{"compound": "TiO2:Be,F (α-PbO2 structure, 1 Be_Ti and 2 F_O per cell of 8 f.u.)", "system": "lowest arrangement found, stress-free, space group P1", "method": "r2SCAN+rVV10", "remark": "not checked against measurements; the α-PbO2-type cell is partly reconstructed; the α-PbO2-type cell's phonons weren't tested", "smallest unit cell dimension [Å]": 4.534, "middle value of the three lattice constants [Å]": 4.892, "largest of the lattice constants a, b and c [Å]": 5.514, "unit-cell volume per formula unit (V/Z) [Å^3]": 30.56, "maximum atomic offset with respect to the ideal structure [Å]": 1.29}
{"compound": "single zinc solute atom on a substitutional site 1.2 Å below the (110) surface of rhodium", "method": "rev-vdW-DF2", "Zn height above the topmost atoms of the clean surface [Å]": -1.18, "shift of Zn from its lattice site [Å]": 0.03, "closest zinc–rhodium contact distance [Å]": 2.61, "Bader effective charge of Zn [e]": 0.45, "maximal displacement magnitude among host atoms [Å]": 0.02}
{"compound": "an isolated pair of neutral Ru and Hg atoms", "system": "lowest electronic state found, spin-unrestricted", "method": "scalar-relativistic CCSD(T)", "remark": "unlike r2SCAN's", "N↑ − N↓ at 1.4 Å separation": 0.00, "N↑ − N↓ at 1.5 Å separation": 0.00, "N↑ − N↓ at 1.6 Å separation": 0.00, "N↑ − N↓ at 2.2 Å separation": 2}
{"compound": "S substituting for Si at the coincidence interface of tetragonal MoSi2(110) with bcc Ta(110)", "system": "one solute atom per 1.06 nm², matched at 3:7 surface cells, rotated by 24.7°, Ta strained by 1.4% and -3.1%", "method": "DFT (PBEsol)", "remark": "the same calculation in r2SCAN missed its lab check; an idealized interface, with no sites tried inside the Ta; the conductor would break within itself first", "Rice-Wang embrittlement energy per solute atom, signed negative for embrittlers and positive for cohesion enhancers, solute ending up on the MoSi2 fracture surface [eV]": -0.91}